Calculated properties

Compound	System	Theory	Remark	0 K thermochemical threshold energy [eV]
dissociative electron attachment to gas-phase TiOF<sub>2</sub> yielding TiOF⁻ + F	-	r2SCAN-D4//ωB97X-D3(BJ)	not checked against measurements; a ground state's spin is unsure	4.99
gas-phase EI fragmentation pathway InHFCl + e⁻ → InHF + Cl⁺ + 2e⁻	-	B2GP-PLYP-D3(BJ)//ωB97X-D3(BJ)	not checked against measurements	16.73
electron-impact ion-pair formation from gas-phase GaH(AsH<sub>3</sub>) giving Ga(AsH<sub>3</sub>)⁺ and H⁻	-	PBE0-D3(BJ)//ωB97X-D3(BJ)	not checked against measurements	7.54
dissociative electron attachment to gas-phase SOF yielding SF⁻ + O	-	r2SCAN-D4//ωB97X-D3(BJ)	not checked against measurements	3.48
gas-phase electron-impact dissociative ionization e + OsOCl → OsO⁺ + Cl + 2e	-	B2GP-PLYP-D3(BJ)//ωB97X-D3(BJ)	not checked against measurements; a ground state's spin is unsure	13.60
dissociative electron attachment to gas-phase SnHF yielding SnH⁻ + F	-	PBE0-D3(BJ)//ωB97X-D3(BJ)	not checked against measurements	3.59
the gas-phase dissociative electron attachment e⁻ + WCp2H2 → WCp2H⁻ + H	-	ωB97M-V//ωB97X-D3(BJ)	not checked against measurements	2.57
gas-phase dissociative electron attachment e⁻ + Si(NMe2)(OMe)3 → Si(NMe2)(OMe)2 + OCH3⁻	-	PBE0-D3(BJ)//ωB97X-D3(BJ)	not checked against measurements	3.57
the gas-phase dissociative electron attachment e⁻ + AlClBr2 → AlClBr + Br⁻	-	CCSD(T)//ωB97X-D3(BJ)	not checked against measurements	0.96
the gas-phase dissociative ionization e⁻ + In(SH) → In + SH⁺ + 2 e⁻	-	ωB97M-V//ωB97X-D3(BJ)	not checked against measurements	13.58
gas-phase dissociative electron attachment e⁻ + AlMe2(SiCl3) → AlMe2 + SiCl3⁻	-	B2GP-PLYP-D3(BJ)//ωB97X-D3(BJ)	not checked against measurements	0.33
Rh⁻ formation from gaseous Rh(OAc) by electron attachment with loss of neutral OAc	-	ωB97M-V//ωB97X-D3(BJ)	not checked against measurements; an atom's spin-orbit lowering may be too small	2.85
gas-phase dissociative ionization e⁻ + CaMe2 → CaMe + CH3⁺ + 2 e⁻	-	r2SCAN-D4//ωB97X-D3(BJ)	not checked against measurements	12.07
gas-phase dissociative ionization e⁻ + Si(OMe)4 → Si(OMe)3⁺ + OCH3 + 2 e⁻	-	PBE0-D3(BJ)//ωB97X-D3(BJ)	not checked against measurements	11.18
gas-phase dissociative electron attachment e⁻ + SnMe2(vinyl) → SnMe(vinyl)⁻ + CH3	-	ωB97M-V//ωB97X-D3(BJ)	not checked against measurements	0.73
the gas-phase dissociative ionization e⁻ + EtCOOH → C2H5⁺ + HOCO + 2 e⁻	parent molecule: propionic acid	PBE0-D3(BJ)//ωB97X-D3(BJ)	-	12.07
gas-phase dissociative electron attachment e⁻ + PCl2(NHtBu) → PCl2 + NHtBu⁻	-	ωB97M-V//ωB97X-D3(BJ)	not checked against measurements	2.62
dissociative electron attachment to gas-phase SiOFBr yielding SiOF⁻ + Br	-	r2SCAN-D4//ωB97X-D3(BJ)	not checked against measurements	0.95
gas-phase dissociative ionization e⁻ + GaMeCl2 → GaCl2⁺ + CH3 + 2 e⁻	-	PBE0-D3(BJ)//ωB97X-D3(BJ)	not checked against measurements	11.29
gas-phase DEA channel Pt(OH)<sub>2</sub> + e⁻ → Pt(OH) + OH⁻	-	CCSD(T)//ωB97X-D3(BJ)	not checked against measurements; a ground state's spin is unsure	1.67
the gas-phase dissociative electron attachment e⁻ + SbH2Cl → SbH2 + Cl⁻	-	ωB97M-V//ωB97X-D3(BJ)	not checked against measurements	-0.38
gas-phase EI fragmentation pathway TaF<sub>5</sub>(PH<sub>3</sub>) + e⁻ → TaF<sub>4</sub>(PH<sub>3</sub>) + F⁺ + 2e⁻	-	B2GP-PLYP-D3(BJ)//ωB97X-D3(BJ)	not checked against measurements	23.59
the gas-phase dissociative electron attachment e⁻ + SnCl3(OtBu) → SnCl3 + OtBu⁻	-	B2GP-PLYP-D3(BJ)//ωB97X-D3(BJ)	not checked against measurements	1.45
the gas-phase dissociative ionization e⁻ + CH3OO → OCH3⁺ (rearranged) + O + 2 e⁻	parent molecule: methylperoxyl radical	PBE0-D3(BJ)//ωB97X-D3(BJ)	not checked against measurements	9.96